Within r2SCANh, Mg16TcAs7N24 in No. 6 is found to have a volume of 12 Å³/atom. Zn2P2Se6 in C2/m was studied in vdW-DF3-opt2, where its volume equals 23 Å³/atom. Within r2SCAN+rVV10, AgBi6Zr6S19Cl5 in No. 11 is found to have a volume of 25 Å³/atom. Within DFT-r2SCAN, Hf4TaC4N in No. 87 is found to have a volume of 12 Å³/atom. Within DFT-r2SCAN, Fe2Co2NiAl5 in No. 123 is found to have a volume of 12 Å³/atom. Sr24MoSi7O7N in No. 1 was studied in r2SCAN+rVV10, where its volume equals 26 Å³/atom. Within DFT-r2SCAN, Ag2ZnAlF7 in Imma is found to have a volume of 13 Å³/atom. Within DFT-r2SCAN, Mg2NbN3 in No. 14 is found to have a volume of 11 Å³/atom. Within r2SCAN+U, Ni4Ta2O9 in P-3c1 is found to have a volume of 11 Å³/atom. Within PBE0, LiCa6LaTi8O24 in No. 6 is found to have a volume of 11 Å³/atom. Within DFT-r2SCAN, MgSb2S4 in No. 62 is found to have a volume of 23 Å³/atom. SrZnHf2O6 in No. 2 was studied in DFT-r2SCAN, where its volume equals 14 Å³/atom. Within r2SCAN+rVV10, La4Cu2Ga2Si2BrF in No. 160 is found to have a volume of 23 Å³/atom. TiAgB in P-3m1 was studied in DFT-r2SCAN, where its volume equals 13 Å³/atom. Within DFT-HSE06, Mg3GeS4 in No. 59 is found to have a volume of 22 Å³/atom. Within r2SCAN+rVV10, CsLiPt8Cd2In13 in No. 129 is found to have a volume of 22 Å³/atom.